{"formula": "ScInTeO6", "sg": "P-31c, No. 163", "xc": "HSE06 hybrid DFT", "calculated least direct gap [eV]": 3.80, "calculated band gap with spin-orbit coupling [eV]": 3.74, "calculated least direct gap with spin-orbit coupling [eV]": 3.80}
{"formula": "K2Mo3O10", "sg": "C2/c, No. 15", "xc": "HSE06 hybrid DFT", "calculated band gap [eV]": 4.85}
{"formula": "Ba3UVS6", "sg": "R-3c, No. 167", "xc": "r2SCAN+rVV10", "nearest neighbours (V–S) [Å]": 2.54, "nearest neighbours (U–S) [Å]": 2.72, "nearest neighbours (Ba–S) [Å]": 3.15}
{"formula": "C12H8N4O9", "sg": "P-1, No. 2", "xc": "r2SCAN+rVV10", "electrons per atom (filled shells, C 2p)": 2.5, "band centre from the valence band top (filled shells, C 2p) [eV]": -5.26, "electrons per atom (filled shells, H 1s)": 0.6, "band centre from the valence band top (filled shells, H 1s) [eV]": -6.49, "electrons per atom (filled shells, O 2p)": 4.5, "band centre from the valence band top (filled shells, O 2p) [eV]": -3.46}
{"formula": "InCr4S8", "sg": "F-43m, No. 216", "xc": "r2SCAN meta-GGA", "density [g/cm³]": 3.77}
{"formula": "Rb2TaSBr5", "sg": "I4mm, No. 107", "xc": "r2SCAN+rVV10", "electron mass (in the ab plane) [m_e]": 0.91}
{"formula": "Mn2HfTiO6", "sg": "R3", "xc": "r2SCAN+U", "Curie temperature [K]": 40, "mean field temperature [K]": 67, "Curie Weiss temperature [K]": -123, "magnon bandwidth [meV]": 7.3}
{"formula": "CsRbGd2S4", "sg": "P-6m2, No. 187", "xc": "r2SCAN+rVV10 shifted to the HSE06 gap", "refractive index at long wavelengths": 2.19, "electronic permittivity": 4.78, "refractive index at 589 nm": 2.29, "birefringence at long wavelengths": 0.079, "birefringence at 589 nm": 0.102, "Abbe number": 14}